AlCu2Ti in Fm-3m, Cr_Ti, 1 in 8 | DFT-PBEsol | DOS within ~0.4 eV of EF: 0.468 states/eV per atom | spin polarization near EF: 15.95 % | total magnetization of the cell: 3.266 Bohr magnetons | maximum local spin moment: 2.998 Bohr magnetons